| crystal | case | theory | remark | ⁶⁷Zn quadrupolar coupling constant C_Q [MHz] | EFG asymmetry parameter η |
|---|---|---|---|---|---|
| low-density a-InGaZnO₄ (ρ = 4.75 g/cm³) | Zn atom (bonded to 4 O; 2.71 Å from the defect) at an O vacancy holding one H (charge -1; as H on metal; the missing O was bonded to 3 In; nearest metals In at 1.6 Å, In at 1.9 Å, In at 2.1 Å, Zn at 3.0 Å and Zn at 3.3 Å) | DFT (r2SCAN) | such values missed their lab check; a learned potential made the glass; it may ionize in a larger cell; metals trap two of the electrons, and in HSE06 such forms are almost never as stable as charge +1 | 38.1 | 0.35 |